Compound & System & Functional & Remark & Result \\
\hline
Σ = 3 (111) symmetric tilt boundary about [1-10] in bcc molybdenum decorated with interstitial boron & one B atom per 0.17 nm² of boundary, pulled along its normal at 0 K with the lateral lattice held, 30-site bicrystal 4.5 Å across at its narrowest with boundaries 14 Å apart, strain counted from the clean bicrystal's length, tension positive & RPBE & not fully relaxed & normal stress under 21% tensile strain 17.6 GPa; normal stress under 24% tensile strain 17.6 GPa \\
Si substituting for Cu at the Σ5 (310)[001] symmetric tilt grain boundary in fcc Cu & one Si atom per 0.20 nm² of boundary, pulled along its normal at 0 K with the lateral lattice held, 40-site bicrystal 3.6 Å across at its narrowest with boundaries 12 Å apart, strain counted from the clean bicrystal's length, tension positive & GGA-PBEsol & not fully relaxed & normal stress under 15% tensile strain 11.1 GPa \\
the Σ7 (321)[-111] symmetric tilt grain boundary in fcc Au & pulled along its normal at 0 K with the lateral lattice held, 44-site bicrystal 5.1 Å across at its narrowest with boundaries 12 Å apart, 450 eV cutoff, strain counted from the clean bicrystal's length, tension positive & GGA-PBEsol & not fully relaxed & normal stress under 24% tensile strain 8.8 GPa \\